Task: estimate the HSE06 result for CoSc2SnO6 (space group R3).
Answer: computed least direct gap 4.18 eV and computed band gap with spin-orbit coupling 4.15 eV